polar orthorhombic (Pca21) Hf0.5Zr0.5O2 with Ba on 6.25% of the cation sites and compensating vacancies on 3.12% of the O sites, (111) film, +2% epitaxial strain, one Hf15Zr15Ba2O62 SQS supercell; HSE06 on r2SCAN+rVV10 geometries (remark: not checked against measurements; the polar phase is strongly distorted); computed band gap (counting any defect levels): 5.27 eV
Ru(cyclo[CH2CHCHCHCHCH]) adsorbed on Ru(0001) precovered with 9.8 O per nm², 1.02 nm² cell; optB88-vdW//rev-vdW-DF2 (remark: the same calculation in rev-vdW-DF2 missed its lab check on clean surfaces); formation energy relative to Ru(s), CH4(g) and H2(g): 6.03 eV
ZnGaInO4 in P2/m, monoclinic, Vac(O)-Vac(Zn) associate, net charge 0, row-wise ordering of Ga and Zn, O lattice site surrounded by 2 Ga (d = 1.88–2.15 Å) and 2 Zn (d = 1.97 Å); r²SCAN; Bader effective charge of an individual Zn atom at a distance of 4.1 Å from the defect center: 1.33 e; average partial charge from Bader analysis of 2 oxygen atoms 4.2 Å away from the defect center: -1.30 e
gas-phase dissociative ionization e⁻ + Ru(allyl)Br(CO) → RuBr(CO) + allyl⁺ + 2 e⁻; B2GP-PLYP-D3(BJ)//ωB97X-D3(BJ) (remark: not checked against measurements; a ground state's spin is unsure); thermochemical threshold at 0 K: 11.67 eV
gas-phase reaction between MoO2F2 and HCHO yielding the addition product Mo(HCOO)(OH)F2; ωB97X-D3(BJ); transition-state entropy at 298 K and 1 bar (relative to the separated reactants, triplet path, step 1 of 2): -142.9 J/(mol K); zero-point contribution to the transition-state enthalpy (relative to the separated reactants, triplet path, step 1 of 2): 4.2 kJ/mol
thermal ALD of Al3Ti on Al-terminated Al3Ti(110) from TiI4, then Al(CH3)3, doses: 10 Pa for 2 s then 100 Pa for 10 s, with 5 s purges; a mean-field microkinetic model on RPBE//rev-vdW-DF2 (worse than guessing on published processes) (remark: this model missed its lab check; saturation is unsure, as dense layers rebuild the surface; the cycles deposit an excess of the co-reactant's metal, with solid C favoured; the co-reactant alone keeps depositing its own metal); net Al GPC at 400 °C: 5.1 atoms/nm²; net Ti GPC at 400 °C: 0.00 atoms/nm²
CH3C(CH)N adsorbed on Si-terminated CoSi2(111); optB88-vdW//rev-vdW-DF2 (remark: the same calculation in rev-vdW-DF2 missed its lab check); formation energy E_f with respect to gaseous CH4, NH3 and H2: 2.70 eV
H loss from cyclo[CH2CH2CH2CH2CH]* to the surface, giving cyclo[CH2CH2CH2CHCH]* + H*, on Mo(321); optB88-vdW//rev-vdW-DF2 (remark: the same calculation in rev-vdW-DF2 missed its lab check); transition-state energy relative to the adsorbed reactant: 0.18 eV